DFT results

MgZnO₂ (P-4m2, No. 115), Sn-on-Zn substitution, on 1 of 8 sublattice sites by PBE+D3(BJ) (remark: doubtful: it includes the strain energy of another functional's geometry) → substitution energy E_sub 1.71 eV
ScIn₄GaN₆ (P3m1, No. 156), Ge-on-In substitution (site 2 of 4), on 1 of 12 sublattice sites by DFT-PBE (remark: doubtful: it includes the strain energy of another functional's geometry) → substitution energy E_sub -0.06 eV
SnGe₃ (P6₃mc, No. 186), P-on-Ge substitution (next to 3 Ge and 1 Sn), on 1 of 24 sublattice sites by DFT-r2SCAN → substitution energy E_sub 0.51 eV
Si2CGe (Pmm2), N substituting for C, 1 in 8 by vdW-DF-cx (remark: doubtful: it includes the strain energy of another functional's geometry) → substitution energy E_sub -0.88 eV
diamond-cubic Ge (Fd-3m), B substituting for Ge, 1 in 32 by MACE-MPA-0 (machine-learned potential) → substitution energy E_sub 1.06 eV
2H-SiC (P6₃mc, No. 186), B-on-C substitution, biaxial ε∥ = +1.5% on (0001), doping level 1/18 by PW91 (remark: doubtful: it includes the strain energy of another functional's geometry) → substitution energy E_sub 2.12 eV
Mg2ZnO3 (P-3m1), F substituting for O (next to 3 Mg and 3 Zn), under +3% of biaxial strain in the (0001) plane ({111} on the underlying cubic axes), 1 in 12 by DFT (LDA) (remark: doubtful: it includes the strain energy of another functional's geometry) → substitution energy E_sub 1.38 eV
Au5Sn (R32), As substituting for Sn, 1 in 4 by PBE+D3(BJ) (remark: doubtful: it includes the strain energy of another functional's geometry) → substitution energy E_sub 0.68 eV
SnSi₃ (P-4m2, No. 115), Ga-on-Si substitution (next to 2 Si and 2 Sn), on 1 of 24 sublattice sites by DFT-PBE (remark: doubtful) → substitution energy E_sub 0.09 eV
Ge₇Si₅ (P3m1, No. 156), B-on-Si substitution (site 2 of 5), on 1 of 15 sublattice sites by RPBE (remark: doubtful: it includes the strain energy of another functional's geometry) → substitution energy E_sub 0.89 eV
LiZnPS₄ (I-4, No. 82), Ge-on-P substitution, on 1 of 5 sublattice sites by DFT-PBEsol (remark: doubtful) → substitution energy E_sub 1.17 eV
Mo3CrCN3 (P3m1), O substituting for C, 1 in 4 by DFT-PBEsol → substitution energy E_sub -1.41 eV
InGa2Al3As6 (Pm), Si substituting for Ga (site 1 of 2), 1 in 4 by PET-OMat-S (machine-learned potential) → substitution energy E_sub 1.11 eV
WSeTe (P-6m2, No. 187), Bi-on-Se substitution, on 1 of 8 sublattice sites by PET-OMAD-S+D3(BJ) (machine-learned potential) → substitution energy E_sub 1.76 eV
TaMoS₂Se₂ (P-6m2, No. 187), Cl-on-S substitution, on 1 of 8 sublattice sites by DFT-r2SCAN (remark: doubtful: it includes the strain energy of another functional's geometry) → substitution energy E_sub -0.68 eV
L12 NiPt₃, Ru-on-Ni substitution, on 1 of 8 sublattice sites by DFT-PBEsol (remark: doubtful) → substitution energy E_sub 0.37 eV